- rhombohedral Zr$_3$NO (R$\bar{3}$), (0001) surface plane, 15.6 Å slab: HSE06 electronic density of states near the Fermi level (within about 0.2 eV) 0.361 states/eV per atom
- tetragonal FeGaAl (I4mm), neutral aluminum-on-iron antisite (Al$_\text{Fe}$), 27-atom host supercell: PBEsol (remark: doubtful) total spin magnetic moment of the cell 1 μB
- hexagonal GaTe, niobium substitutional on gallium (Nb$_\text{Ga}$), substituted fraction x = 1/16: rVV10 (remark: doubtful: a missing or small moment may come from starting with too little spin, or none) electronic density of states near the Fermi level (within about 0.4 eV) 0.185 states/eV per atom
- orthorhombic P$_2$S$_3$ (Pmn2$_1$): OFR2 computed min. direct gap 2.553 eV
- monoclinic CaMn$_2$Bi$_2$ (P2$_1$/m): PBEsol (remark: not the ground state) shortest interatomic contact 2.687 Å
- LuVO$_4$, thin film exposing the (001) face, approximately 8 Å thick, indexed in the ordered unit cell, with S on the outermost O sites: HSE06 computed min. direct gap 1.975 eV
- AgHg2AlSe4 (I-42m): PBEsol elastic tensor component C$_{44}$ 22.64 GPa, Poisson's ratio (Voigt–Reuss–Hill average) 0.369, longitudinal sound speed in the polycrystalline material 3.399 km s⁻¹, v$_t$ (polycrystal) 1.550 km s⁻¹, θ$_D$ from elastic constants 174.7 K
- trigonal TaSn$_3$S$_8$ (P$\bar{3}$m1), neutral tantalum-on-tin antisite (Ta$_\text{Sn}$) (site 1 of 2), 36-atom host supercell: LDA electronic density of states near the Fermi level (within about 0.4 eV) 0.225 states/eV per atom
- rhombohedral Ga$_2$Al$_3$N$_4$P (R3m), arsenic substitutional on nitrogen (As$_\text{N}$) (site 3 of 4), substituted fraction x = 1/12: r²SCAN+D4+SOC substitution energy 2.50 eV
- monoclinic LaAgCu$_2$F$_8$ (C2), gold substitutional on copper (Au$_\text{Cu}$) (site 2 of 2), substituted fraction x = 1/4: PBEsol substitution energy 2.19 eV
- Sr4PSbI2 (P2/m): TM (remark: doubtful) direction-averaged hole mass m$_h$ (harmonic mean) 0.579 m₀
- monoclinic ordered MgSn$_{0.5}$Si$_{0.5}$N$_2$ (P2$_1$), carbon substitutional on nitrogen (C$_\text{N}$) (site 4 of 4), substituted fraction x = 1/16: r²SCAN+D3(BJ) total spin magnetic moment of the cell 1 μB, maximum site-projected spin moment 0.450 μB
- monoclinic ordered Ag$_2$Si$_{0.5}$Ge$_{0.5}$SeTe$_2$ (Cm): PET-OMAD-S (machine-learned potential) shear modulus (VRH average) 12.36 GPa, polycrystalline Young's modulus (Hill) 34.05 GPa, maximum phonon frequency at Γ (simulation cell) 364.8 cm^-1, mixing enthalpy with respect to Cmc21 Ag$_2$GeSeTe$_2$ and Cmc21 Ag$_2$SiSeTe$_2$ -1.351 meV/atom, Poisson's ratio (Voigt–Reuss–Hill average) 0.377, longitudinal sound speed in the polycrystalline material 3.245 km s⁻¹
- orthorhombic PtPd$_8$Sn$_2$ (Immm), (001) surface plane, 17.8 Å slab: HISS (remark: doubtful: it includes the strain energy of another functional's geometry) surface formation energy 1.47 J m-2
- monoclinic Sc$_6$InS$_4$ (P2$_1$/m): r2SCAN electronic density of states near the Fermi level (within about 0.4 eV) 0.553 states/eV per atom
- orthorhombic PtZnAg$_7$ (Imm2): r2SCAN computed bandgap energy 0.00 eV